Calculated properties

Compound  Symmetry  Case  Method  Remark  Result
beta-Si3N4  -  Mg incorporated on the Si sublattice (MgSi), charge q = 0, 2S = 2, direction-averaged  r²SCAN + T-matrix and Boltzmann transport  this method missed its lab check; leaves out scattering by the defect's spin or reorientation; rough, as it's largely extrapolated to long waves; this method makes the pure crystal's conductivity far too high; the force constants are rough; sensitive to a small gap between the defect's levels  kL (300 K, defect conc. 1e21 cm⁻³) 26.0 W/m-K
4H-SiC  P63mc  Sn on C's site, 4H polytype, hexagonal (h) C site, neutral, 1e20 defects/cm³  r²SCAN + T-matrix and Boltzmann transport  this method missed its lab check  phonon thermal conductivity normal to the c-axis at room temperature 150 W/m-K; lattice thermal conductivity along the c axis at room temperature 135 W/m-K
α-Al2O3  R-3c  Ge incorporated on the Al sublattice (GeAl), -1 charge state, 1 × 10²⁰ defects per cm³, excluding scattering by free carriers, isotropic average  r²SCAN + T-matrix and Boltzmann transport  this method missed its lab check on dopants that give free carriers  lattice thermal conductivity at room temperature with defect scattering from the mass difference only 34.1 W/m-K
BN  F-43m  H on N's site, charge +1, 1 unpaired electron, no free-carrier scattering  r²SCAN + T-matrix and Boltzmann transport  this method missed its lab check on dopants that give free carriers; the defect's scattering is probably a little low; leaves out scattering by the defect's spin or reorientation  κ_lat(300 K) at a defect concentration of 1×10¹⁷ cm⁻³ 809 W/m-K; κL at room temperature with 1 × 10¹⁸ defects/cm³ 769 W/m-K; 300 K lattice thermal conductivity at a defect density of 1E19 cm-3 587 W/m-K; lattice thermal conductivity κL (300 K, 1e20 defects/cm³) 262 W/m-K; kL (300 K, defect conc. 1e21 cm⁻³) 80.9 W/m-K
diamond cubic Si  -  Au interstitial (Au_i), charge state +1, free-carrier scattering neglected  r²SCAN + T-matrix and Boltzmann transport  this method missed its lab check on dopants that give free carriers; rough, as an atom is too loosely held to be harmonic  κ_lat(300 K) at a defect concentration of 1×10¹⁷ cm⁻³ 163 W/m-K; κL at room temperature with 1 × 10¹⁸ defects/cm³ 152 W/m-K; 300 K lattice thermal conductivity at a defect density of 1E19 cm-3 113 W/m-K; lattice thermal conductivity κL (300 K, 1e20 defects/cm³) 45.1 W/m-K
zinc-blende GaAs  -  Hf incorporated on the Ga sublattice (HfGa), charge state +1, free-carrier scattering neglected, defect concentration 1 × 10²⁰ cm⁻³  HSE06 (partly with r²SCAN force constants) + T-matrix and Boltzmann transport  the same calculation in r2SCAN missed its lab check on dopants that give free carriers; the defect's scattering is probably a little low; from a small supercell, whose images affect the defect strongly  lattice thermal conductivity (T = 300 K, boundary mean free path Λb = 20 nm) 5.44 W/m-K; lattice thermal conductivity (T = 300 K, boundary mean free path Λb = 100 nm) 10.1 W/m-K; lattice thermal conductivity (T = 300 K, boundary mean free path Λb = 1000 nm) 16.1 W/m-K
zinc-blende AlAs  -  C incorporated on the Al sublattice (CAl), charge state +1, free-carrier scattering neglected, defect concentration 1 × 10²⁰ cm⁻³  PBEsol (partly with r²SCAN force constants) + T-matrix and Boltzmann transport  the same calculation in r2SCAN missed its lab check on dopants that give free carriers; the defect's scattering is probably a little low  lattice thermal conductivity (T = 300 K, boundary mean free path Λb = 20 nm) 5.75 W/m-K; lattice thermal conductivity (T = 300 K, boundary mean free path Λb = 100 nm) 11.9 W/m-K; lattice thermal conductivity (T = 300 K, boundary mean free path Λb = 1000 nm) 24.2 W/m-K
wurtzite AlN  P6_3mc  Ag incorporated on the Al sublattice (AgAl), -2 charge state, 1 × 10²⁰ defects per cm³, excluding scattering by free carriers, isotropic average  PBEsol (partly with r²SCAN force constants) + T-matrix and Boltzmann transport  the same calculation in r2SCAN missed its lab check on dopants that give free carriers; the defect's scattering is probably a little low; from a small supercell, whose images affect the defect strongly  lattice thermal conductivity (T = 300 K, boundary mean free path Λb = 20 nm) 26.2 W/m-K; lattice thermal conductivity (T = 300 K, boundary mean free path Λb = 100 nm) 51.9 W/m-K; lattice thermal conductivity (T = 300 K, boundary mean free path Λb = 1000 nm) 77.8 W/m-K
B4 zinc oxide  -  B incorporated on the Zn sublattice, charge state +1, free-carrier scattering neglected, directionally averaged  r²SCAN + T-matrix and Boltzmann transport  this method missed its lab check on dopants that give free carriers; the defect's scattering is probably a little low  κ_lat(300 K) at a defect concentration of 1×10¹⁷ cm⁻³ 48.1 W/m-K; κL at room temperature with 1 × 10¹⁸ defects/cm³ 47.9 W/m-K; 300 K lattice thermal conductivity at a defect density of 1E19 cm-3 46.1 W/m-K; lattice thermal conductivity κL (300 K, 1e20 defects/cm³) 35.4 W/m-K; kL (300 K, defect conc. 1e21 cm⁻³) 14.9 W/m-K
rutile GeO2  P42/mnm  Cl on O's site, charge +1, no free-carrier scattering, averaged over directions  r²SCAN + T-matrix and Boltzmann transport  this method missed its lab check on dopants that give free carriers; the defect's scattering is probably a little low; rough, as an atom is too loosely held to be harmonic  κ_lat(300 K) at a defect concentration of 1×10¹⁷ cm⁻³ 53.5 W/m-K; κL at room temperature with 1 × 10¹⁸ defects/cm³ 53.2 W/m-K; 300 K lattice thermal conductivity at a defect density of 1E19 cm-3 51.4 W/m-K; lattice thermal conductivity κL (300 K, 1e20 defects/cm³) 42.8 W/m-K; kL (300 K, defect conc. 1e21 cm⁻³) 22.5 W/m-K
monoclinic HfO2  -  Mo incorporated on the Hf sublattice (MoHf), q = +2, without scattering by free carriers, defect density 1e20 cm^-3, a < b < c setting  PBEsol (partly with r²SCAN force constants) + T-matrix and Boltzmann transport  the same calculation in r2SCAN missed its lab check on dopants that give free carriers; the defect's scattering is probably a little low; the host's anharmonic force constants fit less well than usual  lattice thermal conductivity along the a axis at room temperature 11.7 W/m-K; κph (∥ b, T = 300 K) 13.4 W/m-K; phonon thermal conductivity normal to the (001) plane at room temperature 10.2 W/m-K
C  Fd-3m  Fe on C's site, neutral  r²SCAN + T-matrix and Boltzmann transport  this method missed its lab check  κ_lat(300 K) at a defect concentration of 1×10¹⁷ cm⁻³ 2320 W/m-K; κL at room temperature with 1 × 10¹⁸ defects/cm³ 2180 W/m-K; 300 K lattice thermal conductivity at a defect density of 1E19 cm-3 1560 W/m-K; lattice thermal conductivity κL (300 K, 1e20 defects/cm³) 630 W/m-K
alpha-Ge  -  Mg interstitial (Mg_i), charge state +2, free-carrier scattering neglected, defect concentration 1 × 10²⁰ cm⁻³  HSE06 (partly with r²SCAN force constants) + T-matrix and Boltzmann transport  the same calculation in r2SCAN missed its lab check on dopants that give free carriers  lattice thermal conductivity (T = 300 K, boundary mean free path Λb = 20 nm) 6.94 W/m-K; lattice thermal conductivity (T = 300 K, boundary mean free path Λb = 100 nm) 14.7 W/m-K; lattice thermal conductivity (T = 300 K, boundary mean free path Λb = 1000 nm) 28.6 W/m-K
Ga1 In1 O4 Zn1  R3m  Nb incorporated on the Ga sublattice (NbGa), ordered approximant, 1e20 defects/cc, each with charge +2, excl. free-carrier scattering, directional avg.  HSE06 (partly with r²SCAN force constants) + T-matrix and Boltzmann transport  the same calculation in r2SCAN missed its lab check on dopants that give free carriers; the real, disordered material conducts heat much less well  lattice thermal conductivity at room temperature with defect scattering from the mass difference only 25.2 W/m-K
zinc-blende GeSi  F-43m  Be on Si's site, ordered model, charge -2, no free-carrier scattering  HSE06 (partly with r²SCAN force constants) + T-matrix and Boltzmann transport  the same calculation in r2SCAN missed its lab check on dopants that give free carriers; the change in the bonds probably reaches beyond the atoms calculated; the real, disordered material conducts heat much less well  κ_lat(300 K) at a defect concentration of 1×10¹⁷ cm⁻³ 133 W/m-K; κL at room temperature with 1 × 10¹⁸ defects/cm³ 132 W/m-K; 300 K lattice thermal conductivity at a defect density of 1E19 cm-3 128 W/m-K; lattice thermal conductivity κL (300 K, 1e20 defects/cm³) 101 W/m-K; kL (300 K, defect conc. 1e21 cm⁻³) 45.0 W/m-K
beta-Ga2O3  -  C incorporated on the Ga sublattice (CGa), direction-averaged, carbon shifted off the tetrahedral gallium site on relaxation, defects of charge +1 at 1 × 10²⁰ cm⁻³, scattering by free electrons and holes ignored  PBEsol (partly with r²SCAN force constants) + T-matrix and Boltzmann transport  the same calculation in r2SCAN missed its lab check on dopants that give free carriers  lattice thermal conductivity at room temperature with defect scattering from the mass difference only 16.3 W/m-K
wurtzite GaN  P6_3mc  Nb incorporated on the Ga sublattice (NbGa), +2 charge state, 1 × 10²⁰ defects per cm³, excluding scattering by free carriers, isotropic average  PBEsol (partly with r²SCAN force constants) + T-matrix and Boltzmann transport  the same calculation in r2SCAN missed its lab check on dopants that give free carriers; the defect's scattering is probably a little low; from a small supercell, whose images affect the defect strongly  lattice thermal conductivity (T = 300 K, boundary mean free path Λb = 20 nm) 16.9 W/m-K; lattice thermal conductivity (T = 300 K, boundary mean free path Λb = 100 nm) 40.1 W/m-K; lattice thermal conductivity (T = 300 K, boundary mean free path Λb = 1000 nm) 82.4 W/m-K
cubic BAs  F-43m  Sb on B's site, charge +2, no free-carrier scattering, 1e20 defects/cm³  HSE06 (partly with r²SCAN force constants) + T-matrix and Boltzmann transport  the same calculation in r2SCAN missed its lab check on dopants that give free carriers; from a small supercell, whose images affect the defect strongly  lattice thermal conductivity at room temperature with defect scattering from the mass difference only 153 W/m-K; lattice thermal conductivity κL at room temperature including only the force-constant perturbation of the defect 212 W/m-K
tetragonal rutile SnO2  -  F incorporated on the O sublattice (FO), +1 charge state, 1 × 10²⁰ defects per cm³, excluding scattering by free carriers, isotropic average  r²SCAN + T-matrix and Boltzmann transport  this method missed its lab check on dopants that give free carriers; the defect's scattering is probably a little low  lattice thermal conductivity κL at room temperature including only the force-constant perturbation of the defect 43.2 W/m-K
baddeleyite (ZrO2)  -  As incorporated on the Zr sublattice (AsZr), q = -1, without scattering by free carriers, defect density 1e20 cm^-3, a < b < c setting  HSE06 (partly with r²SCAN force constants) + T-matrix and Boltzmann transport  the same calculation in r2SCAN missed its lab check on dopants that give free carriers; the defect's scattering is probably a little low; the host's anharmonic force constants fit less well than usual  lattice thermal conductivity along the a axis at room temperature 9.84 W/m-K; κph (∥ b, T = 300 K) 11.8 W/m-K; phonon thermal conductivity normal to the (001) plane at room temperature 8.72 W/m-K
zinc-blende InP  F-43m  Au on In's site, neutral, 2 unpaired electrons  r²SCAN + T-matrix and Boltzmann transport  this method missed its lab check; leaves out scattering by the defect's spin or reorientation; rough, as it's largely extrapolated to long waves; sensitive to a small gap between the defect's levels  kL (300 K, defect conc. 1e21 cm⁻³) 3.48 W/m-K
zinc-blende InAs  F-43m  Zn incorporated on the In sublattice (ZnIn), charge state -1, free-carrier scattering neglected, defect concentration 1 × 10²⁰ cm⁻³  PBEsol (partly with r²SCAN force constants) + T-matrix and Boltzmann transport  the same calculation in r2SCAN missed its lab check on dopants that give free carriers; the defect's scattering is probably a little low; the change in the bonds probably reaches beyond the atoms calculated; the host's gap nearly or wholly closes in this functional  lattice thermal conductivity κL at room temperature including only the force-constant perturbation of the defect 19.3 W/m-K
B1 MgO  -  Cl incorporated on the O sublattice (ClO), charge state +1, free-carrier scattering neglected, defect concentration 1 × 10²⁰ cm⁻³  PBEsol (partly with r²SCAN force constants) + T-matrix and Boltzmann transport  the same calculation in r2SCAN missed its lab check on dopants that give free carriers  lattice thermal conductivity at room temperature with defect scattering from the mass difference only 50.5 W/m-K
zinc-blende GaSb  -  C incorporated on the Sb sublattice (CSb), charge state -1, free-carrier scattering neglected  PBEsol (partly with r²SCAN force constants) + T-matrix and Boltzmann transport  the same calculation in r2SCAN missed its lab check on dopants that give free carriers; the defect's scattering is probably a little low; the host's gap nearly or wholly closes in this functional  κ_lat(300 K) at a defect concentration of 1×10¹⁷ cm⁻³ 29.9 W/m-K; κL at room temperature with 1 × 10¹⁸ defects/cm³ 29.7 W/m-K; 300 K lattice thermal conductivity at a defect density of 1E19 cm-3 27.5 W/m-K; lattice thermal conductivity κL (300 K, 1e20 defects/cm³) 18.2 W/m-K; kL (300 K, defect conc. 1e21 cm⁻³) 7.75 W/m-K
zinc-blende AlSb  -  In incorporated on the Al sublattice (InAl), charge q = 0, n_def = 1×10²⁰ cm⁻³  PBEsol (partly with r²SCAN force constants) + T-matrix and Boltzmann transport  the same calculation in r2SCAN missed its lab check  lattice thermal conductivity at room temperature with defect scattering from the mass difference only 26.7 W/m-K; lattice thermal conductivity κL at room temperature including only the force-constant perturbation of the defect 36.9 W/m-K